First-principles data

formula & system & method & remark & initial-state In 1s core-level binding energy shift relative to the In average in the defect-free film [eV] & In 1s binding energy shift in the initial-state approximation, relative to the same atom without the defect [eV] \\
\hline
amorphous-phase InGaZnO$_{4}$ & In atom (bonded to 6 O; 3.00 Å from the defect) at interstitial H (charge -1; as H on metal; nearest metals Zn at 1.6 Å, In at 2.1 Å, Zn at 2.8 Å, In at 3.0 Å and Ga at 3.3 Å) & DFT-r2SCAN & not checked against measurements; a learned potential made the glass; usually not the lowest form at this charge; without the cell's charged background, about 0.2 eV higher per unit of positive charge; with the core hole its sign may differ & 0.05 & 0.36 \\